Calculated properties

Formula & Space group & System & Method & Remark & Result \\
\hline
GaS & - & neutral Ga-site vacancy (VGa) in a sheet, 36-site supercell & r²SCAN+rVV10 & doubtful & work function φ 6.51 eV \\
MgCr2Se4 & Fd-3m & - & r²SCAN0 & - & calculated band gap 2.50 eV \\
BaCa₂S₃(112̄0) surface & P3̄m1 & 6.2 Å slab & GGA-PBEsol & - & surface energy 0.88 J m-2 \\
ordered In₀.₅Ga₀.₅S₀.₅Se₀.₅ & - & free-standing 2D crystal & HSE06 & doubtful & electron affinity 4.29 eV \\